DFT results

formula, system, method, remark, result
GaAs, "molybdenum interstitial defect (Mo_i), in the energetically most favorable arrangement on its migration route", HSE06, the same calculation in r2SCAN missed its lab check, "principal value of the isotropic elastic dipole tensor, P, for q = 0 (positive = expansive) 2.8 eV"
amorphous Ga2O3, "O atom (bonded to 3 Ga; 3.05 Å from the defect) at interstitial H (charge -1; as a hydroxyl; nearest metals Ga at 2.4 Å, Ga at 2.4 Å, Ga at 2.9 Å, Ga at 3.3 Å and Ga at 3.4 Å)", LAK on r2SCAN geometries, such values missed their lab check; a learned potential made the glass; metals trap two of the electrons; includes a lasting rearrangement of the glass, ¹⁷O QCC (C_Q) 5.18 MHz